Task: estimate the r²SCAN result for the dhcp FeH(11-20) surface (P6$_{3}$/mmc, No. 194) (3.9 Å film).
Answer: density of states within about 0.2 eV of the Fermi level 0.367 states/eV per atom, spin polarisation near the Fermi level -58.60 % and largest spin moment on one atom 2.738 μB

Task: estimate the r²SCAN result for the monoclinic WP$_{4}$(001) surface (C2/c, No. 15) (10.9 Å film).
Answer: density of states within about 0.2 eV of the Fermi level 0.319 states/eV per atom

Q: What does HSE06 give for the (100) surface of LaAu2GaSi (P4/nmm) (6.5 Å film) (remark: doubtful)?
A: The density of states within about 0.2 eV of the Fermi level is 0.271 states/eV per atom.

Q: What does WC give for the tetragonal BiSn$_{2}$Ga$_{2}$(101) surface (I4/mmm, No. 139) (11.2 Å film)?
A: The density of states within about 0.2 eV of the Fermi level is 0.450 states/eV per atom.

Task: estimate the r²SCAN result for a film with its surfaces parallel to the (110) planes of Ga$_{2}$PdRu (about 9 Å thick, with In for the outermost Ga).
Answer: density of states within about 0.2 eV of the Fermi level 0.509 states/eV per atom

Q: What does rev-vdW-DF2 give for a 2D sheet of monoclinic ordered Hf$_{0.5}$Zr$_{0.5}$S$_{1.25}$Te$_{0.75}$ (Pm, No. 6) (1 layer)?
A: The density of states within about 0.2 eV of the Fermi level is 0.101 states/eV per atom.

Q: What does HSEsol give for monoclinic Sn$_{5}$In$_{4}$ (C2/m, No. 12)?
A: The density of states within about 0.2 eV of the Fermi level is 0.415 states/eV per atom.

Q: What does r²SCAN give for tetragonal AlAg$_{6}$ (I4/mmm, No. 139)?
A: The density of states within about 0.2 eV of the Fermi level is 0.251 states/eV per atom.

Task: estimate the optPBE-vdW result for the tetragonal InNi$_{2}$Lu$_{2}$(100) surface (P4/mbm, No. 127) (3.6 Å film).
Answer: density of states within about 0.2 eV of the Fermi level 0.668 states/eV per atom

Task: estimate the r²SCAN result for the tetragonal PtIr(001) surface (I4$_{1}$/amd, No. 141) (7.8 Å film) (remark: doubtful).
Answer: density of states within about 0.2 eV of the Fermi level 1.211 states/eV per atom

Task: estimate the r²SCAN+SOC result for the (10-11) surface of Ru4Ir (R-3m) (4.6 Å film).
Answer: density of states within about 0.2 eV of the Fermi level 1.188 states/eV per atom

Q: What does LDA give for the tetragonal ScBaSi(101) surface (P4/nmm, No. 129) (8.0 Å film)?
A: The density of states within about 0.2 eV of the Fermi level is 1.048 states/eV per atom.